Al3Nb3N8 [#6] by DFT (LDA) (remark: doubtful: it includes the strain energy of another functional's geometry) → formation energy -1.23 eV/atom
Na4MgTe2Br2 [#139] by PET-MAD-S 1.6 (machine-learned potential) → volume 27.1 Å³/atom
AlGa5P6 [#8] by DFT-PBE → shortest distance between two atoms 2.379 Å
B1 ScSe(0 0 1) slab, 13.5-Å-thick slab by DFT-PBEsol → surface energy 0.46 J/m2
InGa2PAs2 [Imm2], (100) surface, 6.1 Å film by DFT-PBEsol → electron affinity 4.80 eV
Co2Al [#164] by DFT-PBEsol → density of states within about 0.4 eV of the Fermi level 0.989 states/eV per atom, spin polarisation near the Fermi level -49.80 %, largest spin moment on one atom 1.696 μB
rhombohedral Sb [R-3m], (0001) surface, 14.7 Å film by DFT-PBE → density of states within about 0.2 eV of the Fermi level 0.120 states/eV per atom
demicheleite-(Br) (BiSBr) [Pnma], Te substituting for Br, 25% Te by PBE+D3 → net spin moment of the cell 0.999 μB, largest spin moment on one atom 0.486 μB
BaCaRu2O6 [Fm-3m] by DFT-PBE → formation energy -1.69 eV/atom
Ti2Nb3CN4(0 1 0) slab [#71], 6.5-Å-thick slab by DFT-PBEsol → density of states within about 0.2 eV of the Fermi level 0.427 states/eV per atom
Mg5ZnO6(1 0 0) slab [#12], 13.6-Å-thick slab by rigid-ion Morse (force field) → surface energy 2.00 J/m2
Ta2O5, film, in (010) orientation,, t ≈ 13 Å, outermost O atoms replaced with S by DFT-PBEsol → work function 4.23 eV
MnMoO4(0 0 1) slab [#13], 4.7-Å-thick slab by DFT-r2SCAN (remark: not the ground state) → ionization potential 5.04 eV
SnO2, point defect P_O in a sheet, 7.14% P doping by DFT-r2SCAN (remark: doubtful) → electron affinity 6.44 eV
scheelite-type ZrSiO4 by DFT-HSE06 → calculated widest gap near the Fermi level 5.943 eV, calculated gap between filled and empty levels 5.943 eV [measured: ZrSiO4 (phase not stated): band gap = 6.5 eV (approximate)]
ordered ZnS0.6Se0.4 [#160] by DFT-PBEsol → volume 20.4 Å³/atom
H2FeO2 [P-3m1], sheet, 1 layer by LDA+U (remark: doubtful: the run may have ended in a false, metastable or unconverged electronic or spin state) → work function 1.75 eV
CaZnSnSe4 [#39] by PET-MAD-S 1.6 (machine-learned potential) → bulk modulus 28 GPa
rocksalt PbTe(0 0 1) slab [#225], 9.6-Å-thick slab by HSE03 → calculated smallest direct gap 1.062 eV [measured: bulk PbTe (rocksalt, Fm-3m): smallest direct gap = 0.32 eV (300 K)]
Hf2CoCu [#123], neutral point defect V_Hf, 32-site supercell by DFT-r2SCAN → density of states within about 0.4 eV of the Fermi level 0.733 states/eV per atom
AlGa5Se6, two-dimensional structure by DFT-PBE (remark: doubtful) → ionization potential 5.76 eV
Ta2W4CN5 [Cm], O substituting for N (site 2 of 5), 10% O by SCAN → density of states within about 0.4 eV of the Fermi level 0.374 states/eV per atom
YSc2N3 [#71] by SevenNet-0 (machine-learned potential) → formation energy -1.85 eV/atom
CoCuSi4(11-20) slab [#166], 5.8-Å-thick slab by DFT-PBE (remark: doubtful: it includes the strain energy of another functional's geometry) → surface energy 1.27 J/m2